YCo2GaC (Cmcm); r²SCAN+DMFT at 600 K with a fixed double counting, paramagnetic; DMFT bandgap E_g in the PM phase: 0.0 eV; DMFT mass renormalization: 1.25; coefficient of the T-linear electronic heat capacity per formula unit in DMFT: 9.8 mJ/(mol K²); max. local √⟨m_z²⟩ (DMFT): 1.42 μ_B; maximum persistent local magnetic moment along one axis in the paramagnetic state (DMFT): 0.12 μ_B
W2Si (I4/mcm); r2SCAN; V/N: 14.4 A^3/atom
Ce3Si2 (P4/mbm); r2SCAN; mass per unit volume: 6.17 g/cm3; decomposition energy (negative if stable): 19 meV atom⁻¹; E_coh per atom: 4.89 eV atom⁻¹; DOS at the Fermi level: 1.18 per eV per atom [experiment: density 5.979 g/cm³ (X-ray)]
LiNi2H3P4O14 (Cc); r²SCAN+U (remark: the magnetic order is undecided); maximum local magnetic moment: 1.74 μ_B; magnetic polarization J: 0.18 T; energy gain of the FM state over the most stable alternative spin configuration: 0.0 meV per magnetic atom
Ag2ZnSiTe4 (I-4); r²SCAN+rVV10; V/N: 29.4 A^3/atom
ordered MgSn0.5Ge0.5N2 (Pc); the RPA on formation and cohesion (on r²SCAN's orbitals) (remark: from white Sn); RPA formation energy: -0.61 eV atom⁻¹
Cu2CdGeTe2S2 (C2); r2SCAN; V/N: 23.9 A^3/atom
LiBe4Al (F-43m); the RPA on formation and cohesion (on r²SCAN's orbitals); RPA atomization energy per atom: 2.96 eV atom⁻¹; RPA formation energy: -0.052 eV atom⁻¹
MgNiGe2O6 (R3), double counting: following, bands: r2scan, kelvin: 600; r²SCAN+DMFT at 600 K; relative contribution of one type of magnetic ion to the states at the poorer band edge (DMFT): 40 %
YCoSn (Pnma), double counting: fixed, bands: pbesol, kelvin: 1200; PBEsol+DMFT at 1200 K with a fixed double counting; magnetic-ion contribution to the states at the poorer edge of the DMFT gap (0 if there is no gap or a wide band sets it): 0.00 %
Fe3Si (Fm-3m), (331) surface; r2SCAN; E_vac − E_F: 4.34 eV
Sr3TlN (P63/mmc); r²SCAN+rVV10; net magnetization: 0.00 μB per atom